Computed values

At the DFT-r2SCAN level, silver (Fm-3m) (6 GPa) shows an average v_F of 14.91 10⁵ m/s.

According to PBE+SOC, CsCl-type LiAg (Pm-3m) (remark: doubtful) has an average v_F of 8.797 10⁵ m/s.

At the WC level, InCuAu2 (P3m1) (constrained to the Au2AgIn lattice) shows an average v_F of 9.645 10⁵ m/s.

At the DFT-r2SCAN level, α-hafnium (sheared by +1.5% between the [0001] and [11-20] axes) (remark: doubtful) shows an average v_F of 4.251 10⁵ m/s.

According to WC+SOC, NiAs-type nickel(II) telluride has an average v_F of 4.953 10⁵ m/s.

According to DFT-PBEsol, divanadium carbide (P-3m1) (remark: doubtful) has an average v_F of 2.015 10⁵ m/s.

According to DFT-r2SCAN, hcp rhenium (P63/mmc) ((0001)-plane biaxial strain: +2.4%) (remark: doubtful) has an average v_F of 4.543 10⁵ m/s.

According to r2SCAN+D3(BJ), hcp Cd (P63/mmc) has an average v_F of 14.50 10⁵ m/s.

At the PW91 level, α-Zr (P63/mmc) (-1.2% uniaxial strain along [11-20]) (remark: doubtful) shows an average v_F of 2.909 10⁵ m/s.

At the MS2 level, MoTa (Pm-3m) (remark: doubtful) shows an average v_F of 8.044 10⁵ m/s.

According to WC, L12 In3Y ((001)-plane biaxial strain: -1.5%) (remark: doubtful) has an average v_F of 7.084 10⁵ m/s.

At the DFT-PBEsol level, Heusler InAu2Zr (Fm-3m) (remark: doubtful) shows an average v_F of 7.034 10⁵ m/s.

At the DFT-PBEsol level, PdCu (Pm-3m) (constrained to the BePd lattice) shows an average v_F of 3.984 10⁵ m/s, a direction-averaged ω_p of 6.969 eV and a ρ × λ (directional average) of 7.080 10⁻¹⁶ Ω m².

At the DFT-PBEsol level, CaPtO2 (R-3m) (remark: doubtful) shows an average v_F of 1.853 10⁵ m/s.

At the r2SCAN+D3(BJ) level, fcc Ca (Fm-3m) shows an average v_F of 4.573 10⁵ m/s.

According to DFT-PBEsol, TaNbMo (P3m1) (remark: doubtful) has an average v_F of 4.939 10⁵ m/s.

In the lab, Zn (P63/mmc) shows a plasma energy of 10 eV and a plasma energy of 10.01 eV. At the DFT-PBE level, hexagonal close-packed zinc shows an average v_F of 14.17 10⁵ m/s, a direction-averaged ω_p of 9.113 eV, a Drude ħω_p (ab-plane component) of 8.011 eV, an intraband plasma frequency ω_p (E ∥ c) of 10.99 eV, a ρ × λ (directional average) of 9.499 10⁻¹⁶ Ω m² and an ab-plane ρ × λ of 11.67 10⁻¹⁶ Ω m².

At the DFT-PBEsol level, Au2InSn (P-6m2) (remark: doubtful) shows an average v_F of 10.41 10⁵ m/s and an intraband plasma frequency ω_p (E ∥ c) of 5.949 eV.